{"formula": "a free-standing (0001) film of 6 cation layers cut from wurtzite (P63mc) GaN", "case": "2×2 cell, with 2 × (NH2⁻ added on the positive face and H⁺ added on the negative face) per 35 Å² cell", "xc": "LDA on r2SCAN+rVV10 geometries", "remark": "not checked against measurements; unsure, as the film's gap is nearly or fully closed in r2SCAN+rVV10; includes the effect of the field from its faces' net charge", "surface excess energy per unit area relative to the parent crystal and gaseous NH3 at 0 K, averaged over both sides [J/m2]": 1.121, "total energy minus the energies of bulk wurtzite (B4, P63mc) and isolated NH3 at 0 K [meV per cation]": 204.9, "ΔE_rxn per pair of charges added to the faces (clean-slab reference, NH3 consumed, exothermic if negative) [eV]": -4.608}
{"formula": "Si4O5N2 on Si(001)", "case": "Si atom (bonded to 1 H at 1.58 Å and 3 Si at 2.37 to 2.39 Å; bonded to the added H; 2.3 Å into the Si from the interface) at interstitial H (charge +1; 1.3 Å into the Si from the interface) in a stack", "xc": "HSE06 ΔSCF", "remark": "atoms' shifts narrowly missed their lab check; one small model of the interface; the frozen core made Si's shifts 12% too large in test molecules", "Si 2p core-level binding-energy shift ΔEB from the average peak position inside the pristine silicon [eV]": 1.21}
{"formula": "vapor-phase ligand metathesis of SiHBr3 with SiH4 giving SiH2Br2 and SiH3Br", "xc": "PW6B95-D3(BJ)//ωB97X-D3(BJ)", "remark": "not checked against measurements", "enthalpy of activation at 298 K (singlet pathway, from separated reactants) [kJ mol⁻¹]": 171.5}
{"formula": "gallium monoarsenide", "sg": "F-43m, no. 216", "case": "substitutional Au on the Ga site at the As core of the Lomer edge dislocation, Burgers vector 1/2⟨110⟩, line along ⟨110⟩, glide plane (001), core structure: 5/7 ring, one defect per 16.0 Å of line", "xc": "HSE06 on r2SCAN geometries", "remark": "the same calculation in r2SCAN missed its lab check in Si; includes the potential of a charged line, which depends on the cell; the crystal between the cell's cores is strongly sheared", "segregation energy to the dislocation with EF at VBM + 0.28 eV, sign chosen so that positive means attraction [eV]": 1.31, "segregation energy to the dislocation with EF at VBM + 0.69 eV, sign chosen so that positive means attraction [eV]": 1.80}
{"formula": "hydroxylated α-Al2O3(0001), with 15.3 bridging OH per nm²", "case": "C atom (in CH3Al; bonded to 3 H and Al) of the adsorbed product of the step O-H* + O-AlMe2* → (O)2AlMe* + CH4 (earlier: AlMe3 monomer binds at O-H and loses Me as CH4), coverage 0.73 per nm²", "xc": "HSE06 ΔSCF on r2SCAN+rVV10 geometries", "remark": "not checked against measurements; the product may have lower forms", "C 1s binding energy shift relative to C bonded to 3 H and Al in gas-phase trimethylaluminum [eV]": -1.67}
{"formula": "hydroxylated wurtzite ZnO(0001), with 5.6 bridging OH per nm²", "case": "Si atom (bonded to 2 H and 2 I, and to O of the surface) of intact adsorbed SiH2I2, coverage 0.92 per nm²", "xc": "PBEsol ΔSCF on r2SCAN+rVV10 geometries", "remark": "not checked against measurements; the slab has an unscreened polarization field; at best metastable, as a reacted form is lower; a bond of the surface opens", "Si 2p3/2 BE shift relative to gas-phase SiH2I2 (Si bonded to 2 H and 2 I) [eV]": -3.34}
{"formula": "amorphous multicomponent oxide with In, Ga and Zn cations in a mole ratio of 3:1:2", "case": "Ga atom (bonded to 4 O; 2.90 Å from the defect) at an O vacancy holding two H (charge 0; as two H on metals; the missing O was bonded to 1 In and 2 Zn; nearest metals Zn at 2.0 Å, In at 2.0 Å, Zn at 2.3 Å, In at 3.2 Å and Ga at 3.5 Å)", "xc": "r2SCAN meta-GGA", "remark": "not checked against measurements; a learned potential made the glass; with the core hole its sign may differ", "ΔEB(Ga 1s, initial state) with respect to the pristine-film Ga average [eV]": 0.39, "initial-state gallium 1s core-electron binding energy minus that of the same atom without the defect [eV]": -0.02}
{"formula": "SiBr2Cl adsorbed on the Si-terminated HfSi(210) surface (b < c < a)", "xc": "optB88-vdW//rev-vdW-DF2", "remark": "the same calculation in rev-vdW-DF2 missed its lab check; some starts fell apart, so it may be short-lived", "formation energy (gas-phase reference states: HCl, SiH4, HBr, H2) [eV]": -4.60}
{"formula": "CH3CH(CH3)OH* → CH3CH(CH2)OH* + H* on ethylbenzene-precovered Ru(0001) (1.3 molecules/nm²)", "case": "1.59 nm² cell, PhEt: ethylbenzene", "xc": "optB88-vdW//rev-vdW-DF2", "remark": "the same calculation in rev-vdW-DF2 missed its lab check on clean surfaces' barriers; the clean surface's cell may differ in width", "change in transition-state energy from the clean surface, with both energies relative to the gas [eV]": 0.22}
{"formula": "the gas-phase abstraction Sc(MeCp)3 + OH → Sc(cyclo[C(CH2)CHCHCHCH])(MeCp)2 + H2O", "xc": "PW6B95-D3(BJ)//ωB97X-D3(BJ)", "remark": "the same calculation in ωB97M-V missed its lab check on activation energies; the saddle lies below the separated products", "activation enthalpy ΔH‡ at 298 K for the doublet pathway from isolated reactants [kJ mol⁻¹]": -168.1}
{"formula": "amorphous In-Ga oxide (In:Ga = 1:5)", "case": "O atom (bonded to 3 Ga; 2.57 Å from the defect) at an O vacancy with two H 4.0 and 5.8 Å away (charge +2; as one H on metal and a hydroxyl; the missing O was bonded to 3 Ga; the metals nearest to the vacant site are Ga at 2.1 Å, Ga at 2.2 Å, Ga at 2.6 Å, Ga at 2.8 Å and Ga at 3.0 Å)", "xc": "r2SCAN meta-GGA", "remark": "not checked against measurements; a learned potential made the glass; includes a lasting rearrangement of the glass; without the cell's charged background, about 0.2 eV higher per unit of positive charge; with the core hole its sign may differ", "ΔEB(O 1s, initial state) with respect to the pristine-film O average [eV]": 0.11, "initial-state oxygen 1s core-electron binding energy minus that of the same atom without the defect [eV]": -0.48}
{"formula": "α-cristobalite SiO2(101) with 4.9 single silanols per nm²", "case": "band of the symmetric C-H stretch of CH3 bonded to Al (one mode per cell) at the reacting site after the step O-SiMe3* + AlMe2(OiPr) → O-AlMe(OiPr)* + SiMe4 (earlier: SiMe3(NMe2) binds at O-H and loses NMe2 as HNMe2), 1.6 nm² cell", "xc": "rev-vdW-DF2", "remark": "not checked against measurements; the product may have lower forms", "infrared band strength per cell for out-of-plane polarisation [km/mol]": 2.5}